Calculated properties

r²SCAN run on WO3 (space group R3c) finished: K_0 = 40 GPa [measured: WO3 (P21/c): bulk modulus = 27 GPa]
r²SCAN run on Hf6CN (10-11) surface (space group P-31c) finished: surface energy = 2.30 J/m2
r²SCAN+rVV10 run on Li7MgCu4Ge3Si (space group P-42m) finished: smallest eigenvalue of the plasma frequency tensor = 5.99 eV, E_p,mid/E_p,max of the three principal plasma energies = 1, flat-surface absorptance averaged over the solar spectrum = 35 %, daylight transmittance at a film thickness of 10 nm = 87 %, localised surface plasmon Q factor (−ε_1/ε_2) for 633 nm light = 1.62, optical reflectance for 633 nm light = 59 %
r²SCAN run on K12WO6 (space group Im-3m) finished: ΔE_f = -1.24 eV/atom